Calculated properties

sphalerite-type cadmium telluride, Ti incorporated on the Cd sublattice
functional: G0W0 from r2SCAN + r2SCAN+rVV10 relaxation energies
remark: spin-orbit coupling matters here, and is left out; less sure for a partly filled d or f shell; not converged with the cell's size; not checked against measurements
double donor level (2+/+) above Ev: 0.62 eV

zinc-blende gallium arsenide, complex of a Ga antisite on the As site and S incorporated on the As sublattice, minimum-energy configuration at every charge state
functional: HSE06
acceptor level (0/-) above Ev: 0.51 eV
pressure dependence of the (0/-1) level above EV, d(ET − EV)/dP: 4 meV/GPa
shift per unit pressure of the (0/-1) trap depth measured from the conduction band edge, EC − ET: 113 meV/GPa

monoclinic hafnium oxide in No. 14, complex of Al incorporated on the Hf sublattice and a missing O atom, O site surrounded by 3 Hf atoms averaging 2.08 Å away, m_tot(q = +2) = 1 μB, m_tot(q = +1) = 0 μB, q = +1 not in its ground-state configuration
functional: HISS
remark: this method missed its lab check
double donor level (2+/+) above Ev: 1.12 eV
double donor level (2+/+) below Ec: 5.46 eV

diamond cubic Si in Fd-3m, Au on Si's site next to S on Si's site, in its lowest form at each charge
functional: HSE06
acceptor level (0/-) above Ev: 0.99 eV
pressure dependence of the (0/-1) level above EV, d(ET − EV)/dP: -5 meV/GPa
shift per unit pressure of the (0/-1) trap depth measured from the conduction band edge, EC − ET: -13 meV/GPa

InAl3As4 in P-43m, interstitial Si, an ordered alloy
functional: r2SCAN with HSE06 band edges
remark: a lower state may be missing
transition level (2+/0) above Ev: 0.99 eV
transition level (2+/0) below Ec: 1.16 eV

ZrSiO4 in I41/amd, K on Si's site
functional: HSE06
remark: the host's gap may be too narrow
double donor level (2+/+) above Ev: 1.70 eV
double donor level (2+/+) below Ec: 4.76 eV
transition level (-/3-) above Ev: 3.08 eV
transition level (-/3-) below Ec: 3.38 eV

an extra Co atom in amorphous Al2SiO5, mean over cells' lowest sites
functional: r2SCAN+rVV10 on r2SCAN geometries
remark: not checked against measurements; a learned potential made the glass; charge or spin leaves the guest in some cells; inside a band
triple donor level (3+/2+) above Ev: -0.47 eV

ferroelectric lithium niobate in No. 161, interstitial Ar
functional: HSE06
remark: the carriers may be the host's own; a lower state may be missing; a less sure level; the host's gap is unsure; the guest may have taken a host atom's site; this method missed its lab check
transition level (2+/0) above Ev: 1.99 eV
transition level (2+/0) below Ec: 3.14 eV

alpha-gallium nitride, complex of Ge incorporated on the Ga sublattice and the N self-interstitial, spin state with total moment 2 μB for defect charge +2 and 1 μB for defect charge +1
functional: r²SCAN
remark: the pair isn't bound at some charges; this method missed its lab check
double donor level (2+/+) above Ev: 0.67 eV
double donor level (2+/+) below Ec: 1.69 eV

S adatom on freestanding monolayer 1T-PtSe2
functional: rev-vdW-DF2
remark: such values missed their lab check
acceptor level (0/-) above Ev: 2.01 eV
acceptor level (0/-) below Ec: -0.71 eV
position of the 0/-1 defect transition level relative to E_vac: -3.85 eV

α-Al2O3 in R-3c, C on O's site next to Zn on Al's site, in its lowest form at each charge
functional: DD-r2SCAN
remark: not checked against measurements
double donor level (2+/+) above Ev: 4.15 eV
pressure dependence of the (+2/+1) level above EV, d(ET − EV)/dP: -12 meV/GPa
shift per unit pressure of the (+2/+1) trap depth measured from the conduction band edge, EC − ET: 63 meV/GPa

cubic ordered Mg0.75Cd0.25Te in No. 215, Gd incorporated on the Cd sublattice, ordered phase of the alloy
functional: r2SCAN+rVV10 with HSE06 band edges + a polaron self-interaction correction
remark: spin-orbit coupling matters here, and is left out; the host's gap may be too narrow; this method missed its lab check; 4f levels left out
donor level (+/0) above Ev: 2.61 eV
donor level (+/0) below Ec: 0.14 eV

germanium-I, complex of a substitutional Al impurity and a substitutional S impurity, spin state with total moment 1 μB for defect charge 0 and 0 μB for defect charge -1
functional: r²SCAN
remark: it has rearranged away from the named sites; one charge would lose its carrier to a band; depends on the cell's size; this method missed its lab check
acceptor level (0/-) above Ev: 0.49 eV
acceptor level (0/-) below Ec: -0.05 eV

tetragonal HfSiO4 (hafnium silicate) in No. 141, vanadium incorporated on the Hf sublattice, minimum-energy configuration at every charge state
functional: DD-r2SCAN
remark: not checked against measurements
acceptor level (0/-) above Ev: 2.93 eV
pressure dependence of the (0/-1) level above EV, d(ET − EV)/dP: 35 meV/GPa
shift per unit pressure of the (0/-1) trap depth measured from the conduction band edge, EC − ET: -11 meV/GPa

monoclinic Al7BN8 in No. 8, Ta incorporated on the Al sublattice, ordered alloy, Wyckoff position 4b, coordinated by 4 N at an average distance of 1.90 Å
functional: DD-RSH-CAM
remark: spin-orbit coupling matters here, and is left out; less sure for a partly filled d or f shell; the carriers may be the host's own; a charge may not be stable
double acceptor level (-/2-) above Ev: 5.34 eV
double acceptor level (-/2-) below Ec: 0.55 eV

2H-tungsten disulfide, missing W atom, spin state with total moment 0 μB for defect charge 0 and 1 μB for defect charge -1
functional: HISS
remark: this method missed its lab check
acceptor level (0/-) above Ev: 0.23 eV
acceptor level (0/-) below Ec: 1.42 eV

beta-silicon nitride, complex of Ti incorporated on the Si sublattice and a missing N atom, N site surrounded by 3 Si atoms averaging 1.74 Å away, m_tot(q = -1) = 0 μB, m_tot(q = -2) = 1 μB, q = -1 not in its ground-state configuration
functional: HSE06
double acceptor level (-/2-) above Ev: 3.76 eV
double acceptor level (-/2-) below Ec: 2.01 eV

zinc-blende ZnS, missing S atom, spin state with total moment 1 μB for defect charge -1 and 0 μB for defect charge -2
functional: HSE06
double acceptor level (-/2-) above Ev: 3.14 eV
double acceptor level (-/2-) below Ec: 0.24 eV

monoclinic InGaZnO4 (IGZO) in No. 10, complex of W incorporated on the In sublattice and a missing Ga atom, cation-ordered model, 6-fold O-coordinated In site, mean neighbour distance 2.19 Å, spin moment 1 μB at charge +1 and 0 μB at charge 0, higher-energy local minimum at charge +1
functional: HSE06
remark: the same atoms are lower as another defect
donor level (+/0) above Ev: 0.89 eV
donor level (+/0) below Ec: 2.13 eV

monoclinic zirconia, Pd incorporated on the Zr sublattice, spin state with total moment 1 μB for defect charge -3 and 0 μB for defect charge -4
functional: HISS
remark: it has rearranged away from the named sites; this method missed its lab check
transition level (3-/4-) above Ev: 5.56 eV
transition level (3-/4-) below Ec: 0.58 eV

tetragonal ordered Mg0.5Zn0.5Se in No. 115, W incorporated on the Mg sublattice, ordered phase of the alloy
functional: r2SCAN+rVV10 with HSE06 band edges
remark: spin-orbit coupling matters here, and is left out; less sure for a partly filled d or f shell; a charge may not be stable; an unsure finite-size correction; the host's gap may be too narrow
triple donor level (3+/2+) above Ev: 0.03 eV
triple donor level (3+/2+) below Ec: 2.92 eV

β-Ga2O3 in C2/m, vacancy of Ga next to interstitial H, on the Ga site with 4 O neighbours at a mean 1.84 Å, net spin 1 μB at charge +1 and 2 μB at charge 0, in a metastable form at charge +1
functional: HISS
remark: may be a broken-symmetry spin state; one charge is never the lowest (negative U); the spin is unsure; this method missed its lab check
donor level (+/0) above Ev: 1.58 eV
donor level (+/0) below Ec: 3.81 eV

orthorhombic antimony selenide in No. 62, interstitial Mo
functional: r2SCAN+rVV10 with HSE06 band edges
remark: a lower state may be missing; less sure for a partly filled d or f shell; a charge may not be stable
transition level (5+/4+) above Ev: 0.29 eV
transition level (5+/4+) below Ec: 1.12 eV
transition level (4+/3+) above Ev: 0.33 eV
transition level (4+/3+) below Ec: 1.08 eV
triple acceptor level (2-/3-) above Ev: 1.18 eV
triple acceptor level (2-/3-) below Ec: 0.23 eV

tetragonal germanium dioxide, W incorporated on the Ge sublattice, spin state with total moment 0 μB for defect charge +2 and 1 μB for defect charge +1
functional: DD-r2SCAN
double donor level (2+/+) above Ev: 1.96 eV
double donor level (2+/+) below Ec: 3.04 eV